Simulation summary

intermetallic Y3CuZn3 [C2/m, No. 12] by r2SCAN → Cu–Zn nearest-neighbor distance 2.47 Å, minimum Zn–Zn interatomic distance 2.49 Å, Y–Zn nearest-neighbor distance 2.90 Å, Y–Cu nearest-neighbor distance 2.93 Å
La4N2S3 [Pnnm] by r2SCAN → elastic constant C11 43.6 GPa, elastic constant C12 51.7 GPa, elastic constant C13 44.7 GPa, elastic constant C22 143 GPa, elastic constant C23 64.4 GPa, elastic constant C33 147 GPa
intermetallic Zr6Co2Ag [Immm, No. 71] by r2SCAN → electronic density of states at the Fermi level N(EF) 0.83 per eV per atom
C2H2N8O3Pb [C2/c] by r2SCAN → r²SCAN energy gap without spin-orbit interaction 3.33 eV
intermetallic Ca2Mg3Pt2Sn [Cm, No. 8], 119Sn nuclear gamma resonance (NGR) spectrum by r2SCAN → isomer shift (IS) at the Sn site relative to CaSnO3 or SnO2 1.81 mm/s, QS(Sn) 0.23 mm/s, electric field gradient Vzz at Sn -2.72 ×10²¹ V/m², EFG asymmetry parameter η at the Sn site 0.48
As1 Np1 Se1 [P21/m, No. 11] by r2SCAN → average atomic basin volume of neptunium from Bader analysis 20.6 Å^3, average atomic basin volume of arsenic from Bader analysis 23.1 Å^3, average atomic basin volume of selenium from Bader analysis 27.3 Å^3
C20H22F6S2Sb [P-1, No. 2] by r2SCAN+rVV10 shifted to the HSE06 gap → 589 nm refractive index for polarization 45° off the c-axis 1.59, 589 nm refractive index for polarization 50° off the c-axis 1.79, index of refraction at 589 nm along a principal axis tilted 42° from a 2.63
SrAu2InGa [I-4m2] by r2SCAN → ε2^inter(3 eV) 5.5, ε2^inter(5 eV) 5.3
potassium dysprosium vanadium oxide (K3DyV2O8) [P-3m1, No. 164] by r2SCAN → occupation n_2p per O atom 4.9, mean energy of the filled oxygen 2p states measured from the valence band edge -1.67 eV
cesium lithium cerium oxide (CsLiCeO3) [Cmcm, No. 63] by HSE06 → calculated minimum direct band gap 4.23 eV, calculated band gap with SOC 4.04 eV, calculated spin-orbit-corrected direct band-gap energy 4.04 eV
B2 O6 Te1 [P21/c, No. 14] by r2SCAN → ΔE_hull 114 meV per atom, E_coh 5.23 eV per atom, volumetric mass density 3.31 g/cc, formation enthalpy with spin-orbit coupling -1.705 eV per atom
CsMnRhCl6 [P312] by HSE06 → max abs(m) in Mn atomic spheres 4.49 μ_B